First-principles data

## Fd-3m Ge(100) on Cmme Pb2OClF(010)
r²SCAN+rVV10 results
W_sep: 0.758 J m-2
minimum atom–atom distance between film and substrate: 2.40 Å
interfacial dipole: 0.0194 eV

## Ga(010) in contact with corundum-structured Al2O3(0001)
r²SCAN+rVV10 results
remark: this method failed a lab check: a work of adhesion's change between two substrates
W_sep: 1.09 J m-2
work of adhesion (capped at twice the metal surface energy): 1.09 J m-2
contact angle θ: 100 deg
experiment: Ga on Al2O3: work of adhesion = 0.345 J/m² (liquid metal, at metal's melting point)